Computed values

With r2SCAN, we obtain for PbSnTeS (Pmmm) a cell volume per atom of 29.9 Å³ per atom.
With LDA, we obtain for the (110) surface plane of Y3Sc7 (C2/m) (9.0 Å thick) an electron work function of 3.12 eV.